Formula, Space group, Case, Functional, Remark, Result
monoclinic MgZn7O8, No. 8, "neutral zinc vacancy (V_Zn) (site 6 of 7), 32 atoms per supercell", HLE16, -, net spin moment of the cell 1.999 μB; largest spin moment on one atom 0.498 μB
monoclinic PbCd3S4, No. 8, "nitrogen incorporated on the sulfur sublattice (N_S) (next to 3 Cd), site fraction 1/16", r2SCAN+rVV10, -, net spin moment of the cell 1 μB; largest spin moment on one atom 0.543 μB
rhombohedral CsLaIn2Br6, No. 146, "neutral native cesium interstitial (Cs_i), 30 atoms per supercell", DFT (r2SCAN), -, net spin moment of the cell 1 μB; largest spin moment on one atom 0.291 μB
tetragonal LiHg2AlSe4, No. 82, "silver incorporated on the mercury sublattice (Ag_Hg) (site 1 of 2), site fraction 1/10", r2SCAN+D3(BJ)-ATM, -, net spin moment of the cell 1 μB; largest spin moment on one atom 0.128 μB
La2Zr2O7, Fd-3m, "Au substituting for Zr, 1 in 8", OFR2, -, net spin moment of the cell 1 μB; largest spin moment on one atom 0.337 μB
tetragonal ZrSiO4, No. 141, "lithium incorporated on the silicon sublattice (Li_Si), site fraction 1/6", DFT (r2SCAN), -, net spin moment of the cell 3 μB; largest spin moment on one atom 0.527 μB
rhombohedral ZnReF6, No. 148, "cadmium incorporated on the zinc sublattice (Cd_Zn), site fraction 1/4", DFT (LDA), -, net spin moment of the cell 12 μB; largest spin moment on one atom 2.302 μB
Rb2MgCdF6, P4/mmm, "neutral Cd vacancy, 40-atom cell", DFT (LDA), "doubtful: the moment doesn't fit the electron count, so bands are partly filled on this k-mesh", net spin moment of the cell 1.593 μB; largest spin moment on one atom 0.199 μB
Ca3RuO6, R-3, "N substituting for O (site 2 of 2), 1 in 24", r2SCAN+rVV10, -, net spin moment of the cell 7 μB; largest spin moment on one atom 1.324 μB
monoclinic HfMnO4, No. 13, "fluorine incorporated on the oxygen sublattice (F_O) (next to 2 Hf and 1 Mn), site fraction 1/16", DFT (PBEsol), not the ground state, net spin moment of the cell 13 μB; largest spin moment on one atom 3.173 μB
CsGdS2, R-3m, "Rb substituting for Cs, 1 in 7", DFT (r2SCAN), -, net spin moment of the cell 49 μB; largest spin moment on one atom 6.766 μB
triclinic H4MnPO5F, No. 2, "neutral oxygen vacancy (V_O) (site 5 of 5), 24 atoms per supercell", r2SCAN+rVV10, -, net spin moment of the cell 10 μB; largest spin moment on one atom 4.418 μB
delafossite CuGaO2, R-3m, "Zr substituting for Cu, 7.69% Zr", DFT (PBEsol), -, net spin moment of the cell 1.002 μB
rhombohedral InGa4NAs4, No. 160, "neutral gallium vacancy (V_Ga) (site 1 of 4), 40 atoms per supercell", r2SCAN+D4, doubtful, net spin moment of the cell 0.192 μB; largest spin moment on one atom 0.036 μB
rhombohedral NiBi2PtO6, No. 146, "neutral oxygen vacancy (V_O) (3-fold site), 30 atoms per supercell", DFT (PBEsol), -, net spin moment of the cell 6 μB; largest spin moment on one atom 1.435 μB
tetragonal TaTe4, No. 124, "vanadium incorporated on the tantalum sublattice, site fraction 1/8", WC, "doubtful: the moment doesn't fit the electron count, so bands are partly filled on this k-mesh", net spin moment of the cell 1.466 μB; largest spin moment on one atom 1.314 μB
cubic SrTiO3, Pm-3m, "Mg substituting for Ti, 1 in 7", DFT (r2SCAN), -, net spin moment of the cell 1.993 μB; largest spin moment on one atom 0.099 μB
ε-InSe, -, "chromium incorporated on the indium sublattice (Cr_In) (site 1 of 2), with 6.25% chromium", BEEF-vdW, -, net spin moment of the cell 2.99 μB; largest spin moment on one atom 3.192 μB
CuTiO3, P-1, "neutral Ti vacancy, 30-atom cell", DFT (PBEsol), "doubtful: the moment doesn't fit the electron count, so bands are partly filled on this k-mesh", net spin moment of the cell 0.723 μB; largest spin moment on one atom 0.411 μB
LiNbO3-type MgTiO3, R3c, "Te substituting for Mg, 1 in 8", DFT (r2SCAN), -, net spin moment of the cell 2 μB; largest spin moment on one atom 0.356 μB
rhombohedral In6AlN7, No. 160, "germanium incorporated on the nitrogen sublattice (Ge_N) (site 5 of 7), with 3.57% germanium", DFT (r2SCAN), "doubtful: the moment doesn't fit the electron count, so bands are partly filled on this k-mesh", net spin moment of the cell 0.556 μB; largest spin moment on one atom 0.143 μB
triclinic MnBiVO5, No. 2, "tungsten incorporated on the vanadium sublattice (W_V), site fraction 1/4", optB86b-vdW+U, -, net spin moment of the cell 1 μB; largest spin moment on one atom 4.618 μB
trigonal Sc3In2GaN6, No. 164, "neutral scandium vacancy (V_Sc) (site 2 of 2), 36 atoms per supercell", DFT (PBEsol), doubtful, net spin moment of the cell 0.398 μB; largest spin moment on one atom 0.034 μB
tetragonal Mn2FeGeN, No. 140, "tin incorporated on the germanium sublattice (Sn_Ge), site fraction 1/8", hybrid DFT (HSE06), -, net spin moment of the cell 64 μB; largest spin moment on one atom 2.909 μB